First-principles data

Within LAK on r2SCAN geometries, an O atom (bonded to 1 In and 2 Zn; 2.83 Å from the defect) at an O vacancy holding one H (charge +1; as H on metal; the missing O was bonded to 2 Ga and 1 Zn; nearest metals Ga at 1.7 Å, Zn at 2.1 Å, Ga at 2.4 Å, Zn at 3.5 Å and Zn at 3.6 Å) in a-InGaZnO (In:Ga:Zn = 1:1:2) (remark: such values missed their lab check; a learned potential made the glass) is found to have a ¹⁷O NMR quadrupolar coupling parameter C_Q of 3.17 MHz. An O atom (bonded to 2 In and 1 Ga; to 3 In and 1 Ga without the defect; 2.74 Å from the defect) at an O vacancy holding one H (charge -1; as H on metal; the missing O was bonded to 3 In and 1 Zn; nearest metals In at 1.8 Å, In at 2.1 Å, Zn at 2.2 Å, In at 2.3 Å and Ga at 3.2 Å) in a-InGaZnO (In:Ga:Zn = 2:1:1) was studied in LAK on r2SCAN geometries (remark: such values missed their lab check; a learned potential made the glass; it may ionize in a larger cell; metals trap two of the electrons, and in HSE06 such forms are almost never as stable as charge +1), where its ¹⁷O NMR quadrupolar coupling parameter C_Q equals 4.48 MHz. An O atom (bonded to 3 In at 2.07 to 2.12 Å) in amorphous In-Ga-Zn oxide (In:Ga:Zn = 3:2:1) (defect-free, quenched sample 3) was studied in r2SCAN with semicore states (remark: such values missed their lab check; a learned potential made the glass), where its ¹⁷O NMR quadrupolar coupling parameter C_Q equals 5.71 MHz. Within r2SCAN with semicore states, an O atom (bonded to 2 Ga at 1.84 to 1.87 Å) in amorphous In-Ga-Zn oxide (In:Ga:Zn = 2:3:1) (defect-free, quenched sample 5) (remark: such values missed their lab check; a learned potential made the glass) is found to have a ¹⁷O NMR quadrupolar coupling parameter C_Q of 5.32 MHz. An O atom (bonded to 1 In and 2 Zn; 3.85 Å from the defect) at an O vacancy with one H 3.6 Å away (charge -1; as H on metal; the missing O was bonded to 1 In and 3 Zn; the metals nearest to the vacant site are In at 2.0 Å, Zn at 2.1 Å, In at 2.4 Å, In at 2.6 Å and Zn at 3.1 Å) in non-crystalline In-Zn oxide of metal composition In:Zn = 1:1 was studied in r2SCAN meta-GGA (remark: such values missed their lab check; a learned potential made the glass; it may ionize in a larger cell; metals trap two of the electrons, and in HSE06 such forms are almost never as stable as charge +1), where its ¹⁷O NMR quadrupolar coupling parameter C_Q equals 2.18 MHz and its quadrupolar asymmetry equals 0.62. Within HSE06 on r2SCAN geometries, an O atom (bonded to 1 Ga and 2 Zn; 3.16 Å from the defect) at an O vacancy holding two H (charge 0; as two H on metals; the missing O was bonded to 3 Ga and 1 Zn; nearest metals Ga at 1.7 Å, Ga at 2.0 Å, Ga at 2.4 Å, Zn at 2.7 Å and Ga at 3.5 Å) in a-InGaZnO (In:Ga:Zn = 1:4:1) (remark: such values missed their lab check; a learned potential made the glass) is found to have a ¹⁷O NMR quadrupolar coupling parameter C_Q of 4.71 MHz. Within r2SCAN meta-GGA, an O atom (bonded to 3 Ga; 3.80 Å from the defect) at interstitial H (charge -1; as H on metal; nearest metals Ga at 1.5 Å, Ga at 2.6 Å, Ga at 2.6 Å, Ga at 2.7 Å and Ga at 3.4 Å) in a-Ga2O3 (remark: such values missed their lab check; a learned potential made the glass; usually not the lowest form at this charge) is found to have a ¹⁷O NMR quadrupolar coupling parameter C_Q of 2.82 MHz and a quadrupolar asymmetry of 0.43. Within LAK on r2SCAN geometries, an O atom (bonded to 3 In and 1 Zn; 3.07 Å from the defect) at an O vacancy holding one H (charge +1; as H on metal; the missing O was bonded to 2 In and 2 Zn; nearest metals Zn at 1.9 Å, Zn at 1.9 Å, In at 2.1 Å, In at 2.5 Å and Zn at 3.7 Å) in a-InGaZnO (In:Ga:Zn = 3:1:1) (remark: such values missed their lab check; a learned potential made the glass) is found to have a ¹⁷O NMR quadrupolar coupling parameter C_Q of 0.98 MHz. Within LAK on r2SCAN geometries, an O atom (bonded to 2 In and 2 Ga; 3.43 Å from the defect) at interstitial H (charge -1; as a hydroxyl; nearest metals Ga at 2.5 Å, Ga at 2.6 Å, In at 2.7 Å, In at 3.2 Å and Ga at 3.2 Å) in amorphous In-Ga oxide (In:Ga = 1:2) (remark: such values missed their lab check; a learned potential made the glass; metals trap two of the electrons, and in HSE06 such forms are almost never as stable as charge +1) is found to have a ¹⁷O NMR quadrupolar coupling parameter C_Q of -2.46 MHz. An O atom (bonded to 2 In and 1 Ga; 3.90 Å from the defect) at an O vacancy with one H 4.0 Å away (charge +1; as H on metal; the missing O was bonded to 1 In and 2 Zn; the metals nearest to the vacant site are Zn at 1.8 Å, In at 2.2 Å, Zn at 2.3 Å, In at 2.8 Å and Ga at 3.1 Å) in amorphous InGaZnO4 quenched at 270 K/ps was studied in r2SCAN meta-GGA (remark: such values missed their lab check; a learned potential made the glass; includes a lasting rearrangement of the glass), where its ¹⁷O NMR quadrupolar coupling parameter C_Q equals 3.83 MHz and its quadrupolar asymmetry equals 0.31. An O atom (bonded to 4 In; 3.31 Å from the defect) at interstitial H (charge +1; as a hydroxyl; nearest metals In at 2.6 Å, In at 2.7 Å, In at 2.8 Å, In at 2.9 Å and In at 3.0 Å) in non-crystalline In-Zn oxide of metal composition In:Zn = 5:1 was studied in r2SCAN meta-GGA (remark: such values missed their lab check; a learned potential made the glass; the sign means little, as η is near 1), where its ¹⁷O NMR quadrupolar coupling parameter C_Q equals 2.26 MHz and its quadrupolar asymmetry equals 0.95. Within r2SCAN with semicore states, an O atom (bonded to 3 Ga at 1.84 to 2.10 Å) in non-crystalline Ga-Zn oxide of metal composition Ga:Zn = 5:1 (non-defective cell, melt-quench realization 7) (remark: such values missed their lab check; a learned potential made the glass) is found to have a ¹⁷O NMR quadrupolar coupling parameter C_Q of 6.58 MHz. An O atom (bonded to 2 In and 2 Ga at 1.89 to 2.31 Å) in non-crystalline In-Ga oxide of metal composition In:Ga = 2:1 (non-defective cell, melt-quench realization 6) was studied in r2SCAN with semicore states (remark: such values missed their lab check; a learned potential made the glass), where its ¹⁷O NMR quadrupolar coupling parameter C_Q equals 2.44 MHz. An O atom (bonded to 1 In and 2 Ga; to 2 In and 2 Ga without the defect; 3.04 Å from the defect) at an O vacancy holding two H (charge 0; as two H on metals; the missing O was bonded to 3 In and 1 Zn; nearest metals In at 2.2 Å, Zn at 2.2 Å, In at 2.3 Å, In at 2.5 Å and Ga at 3.2 Å) in a-InGaZnO (In:Ga:Zn = 4:1:1) was studied in r2SCAN meta-GGA (remark: such values missed their lab check; a learned potential made the glass), where its ¹⁷O NMR quadrupolar coupling parameter C_Q equals 5.17 MHz and its quadrupolar asymmetry equals 0.81. Within HSE06 on r2SCAN geometries, an O atom (bonded to 1 In and 3 Zn; 2.94 Å from the defect) at an O vacancy holding one H (charge +1; as H on metal; the missing O was bonded to 4 Zn; nearest metals Zn at 1.9 Å, Zn at 2.0 Å, Zn at 2.1 Å, Zn at 3.1 Å and Zn at 3.1 Å) in non-crystalline In-Zn oxide of metal composition In:Zn = 1:5 (remark: such values missed their lab check; a learned potential made the glass) is found to have a ¹⁷O NMR quadrupolar coupling parameter C_Q of -1.43 MHz. An O atom (bonded to 2 In, 1 Ga and 1 Zn; 3.42 Å from the defect) at an O vacancy (charge +2; the missing O was bonded to 2 In and 1 Zn; nearest metals Zn at 2.4 Å, Zn at 2.6 Å, In at 2.7 Å, In at 3.0 Å and In at 3.1 Å) in amorphous In-Ga-Zn oxide (In:Ga:Zn = 2:1:3) was studied in r2SCAN meta-GGA (remark: such values missed their lab check; a learned potential made the glass), where its ¹⁷O NMR quadrupolar coupling parameter C_Q equals -3.01 MHz and its quadrupolar asymmetry equals 0.76. An O atom (bonded to 2 Ga and 1 Zn at 1.83 to 1.96 Å) in a-InGaZnO (In:Ga:Zn = 2:1:2) (non-defective cell, melt-quench realization 7) was studied in r2SCAN with semicore states (remark: such values missed their lab check; a learned potential made the glass), where its ¹⁷O NMR quadrupolar coupling parameter C_Q equals 4.89 MHz. An O atom (bonded to 3 Ga; 3.57 Å from the defect) at interstitial H (charge -1; as a hydroxyl; nearest metals Ga at 2.3 Å, Zn at 2.4 Å, Ga at 2.5 Å, Ga at 2.5 Å and Zn at 2.7 Å) in non-crystalline Ga-Zn oxide of metal composition Ga:Zn = 2:1 was studied in r2SCAN meta-GGA (remark: such values missed their lab check; a learned potential made the glass; metals trap two of the electrons; includes a lasting rearrangement of the glass), where its ¹⁷O NMR quadrupolar coupling parameter C_Q equals 6.38 MHz and its quadrupolar asymmetry equals 0.07. An O atom (bonded to 4 Zn; 2.92 Å from the defect) at interstitial H (charge -1; as H on metal; nearest metals Zn at 1.7 Å, Zn at 2.0 Å, Zn at 2.4 Å, Zn at 2.5 Å and Zn at 2.9 Å) in non-crystalline Ga-Zn oxide of metal composition Ga:Zn = 1:5 was studied in HSE06 on r2SCAN geometries (remark: such values missed their lab check; a learned potential made the glass; usually not the lowest form at this charge; the sign means little, as η is near 1), where its ¹⁷O NMR quadrupolar coupling parameter C_Q equals -2.40 MHz. Within LAK on r2SCAN geometries, an O atom (bonded to 1 Ga and 3 Zn; 3.05 Å from the defect) at interstitial H (charge +1; as a hydroxyl; nearest metals Zn at 2.3 Å, Zn at 2.4 Å, Zn at 2.5 Å, Ga at 2.8 Å and Zn at 2.8 Å) in a-InGaZnO (In:Ga:Zn = 1:3:6) (remark: such values missed their lab check; a learned potential made the glass) is found to have a ¹⁷O NMR quadrupolar coupling parameter C_Q of 2.43 MHz. An O atom (bonded to 1 In, 2 Ga and 1 Zn; to 2 Ga and 1 Zn without the defect; 3.12 Å from the defect) at an O vacancy (charge +2; the missing O was bonded to 2 In and 1 Ga; nearest metals In at 1.4 Å, In at 2.5 Å, Zn at 2.9 Å, Ga at 3.0 Å and Zn at 3.3 Å) in amorphous In-Ga-Zn oxide (In:Ga:Zn = 5:1:3) was studied in LAK on r2SCAN geometries (remark: such values missed their lab check; a learned potential made the glass; includes a lasting rearrangement of the glass), where its ¹⁷O NMR quadrupolar coupling parameter C_Q equals -2.14 MHz. An O atom (bonded to 2 In, 1 Ga and 1 Zn; to 3 In and 1 Ga without the defect; 2.76 Å from the defect) at an O vacancy holding one H (charge +1; as H on metal; the missing O was bonded to 2 In and 1 Ga; nearest metals Ga at 1.8 Å, In at 2.5 Å, In at 2.5 Å, Zn at 3.2 Å and In at 3.6 Å) in a-InGaZnO (In:Ga:Zn = 5:1:6) was studied in LAK on r2SCAN geometries (remark: such values missed their lab check; a learned potential made the glass), where its ¹⁷O NMR quadrupolar coupling parameter C_Q equals -3.95 MHz. Within HSE06 on r2SCAN geometries, an O atom (bonded to 2 In and 1 Ga; 3.18 Å from the defect) at an O vacancy holding one H (charge +1; as H on metal; the missing O was bonded to 1 In and 2 Ga; nearest metals Ga at 2.0 Å, In at 2.1 Å, Ga at 3.0 Å, Ga at 3.1 Å and Ga at 3.6 Å) in non-crystalline In-Ga oxide of metal composition In:Ga = 1:5 (remark: such values missed their lab check; a learned potential made the glass) is found to have a ¹⁷O NMR quadrupolar coupling parameter C_Q of -3.89 MHz. Within r2SCAN meta-GGA, an O atom (bonded to 1 Ga and 3 Zn; 3.54 Å from the defect) at interstitial H (charge +1; as a hydroxyl; nearest metals Zn at 2.3 Å, Ga at 2.3 Å, Zn at 2.4 Å, Ga at 2.6 Å and Ga at 2.6 Å) in non-crystalline Ga-Zn oxide of metal composition Ga:Zn = 1:1 (remark: such values missed their lab check; a learned potential made the glass) is found to have a ¹⁷O NMR quadrupolar coupling parameter C_Q of 2.92 MHz and a quadrupolar asymmetry of 0.74.